Computed values

Compound  Space group  Case  Functional  Result
Cu8Sn  I4/mmm  (110) surface, 11.0 Å film  DFT (LDA)  density of states within about 0.2 eV of the Fermi energy 0.327 states/eV per atom
Al3B2As5  Imm2  -  DFT-PBEsol  isotropic aggregate VP 6.250 km s⁻¹; transverse wave speed cT in a polycrystalline solid 3.646 km s⁻¹; ΘD (elastic) 453.0 K